Simulation summary

Formula & Symmetry & Functional & Remark & Result \\
\hline
tetragonal CoZnCa₄Si₄O₁₄ & P4̄, no. 81 & r2SCAN+U and HSE06 & signs depend on the cell's orientation & piezoelectric strain coefficient (d14) -6.0 pC/N; piezoelectric strain coefficient (d15) -1.5 pC/N; piezoelectric strain coefficient (d31) 0.4 pC/N; piezoelectric strain coefficient (d36) 2.0 pC/N \\
monoclinic LaCaSrSbO₆ & Pc, no. 7 & r2SCAN meta-GGA & signs depend on the cell's orientation & piezoelectric strain coefficient (d11) 1.5 pC/N; piezoelectric strain coefficient (d12) -0.4 pC/N; piezoelectric strain coefficient (d13) -0.4 pC/N; piezoelectric strain coefficient (d15) 3.1 pC/N; piezoelectric strain coefficient (d24) -2.9 pC/N; piezoelectric strain coefficient (d26) 0.5 pC/N \\